When the reaction Cu(dmap)2* → Cu(dmap)* + dmap* on Al-terminated θ-CuAl2(001) precovered with 3.8 CH3 per nm² (1.83 nm² cell, dmap: 1-dimethylamino-2-propoxide) is calculated with rev-vdW-DF2 (remark: this method missed its lab check on clean surfaces' barriers; the surface itself rearranges; the layer rearranges into a higher form than its reference, and a lower one may exist; the saddle has no imaginary mode on a rigid slab; the search may have missed a lower arrangement of the layer), the activation barrier relative to the adsorbed reactant is 0.02 eV.
When the reaction Zn(C2H5)Cl* → Zn(C2H5)* + Cl* on Ir(111) is calculated with RPBE//rev-vdW-DF2 (remark: a bond is so stretched that an adsorbate may be little more than its pieces), the activation barrier relative to the adsorbed reactant is 0.01 eV.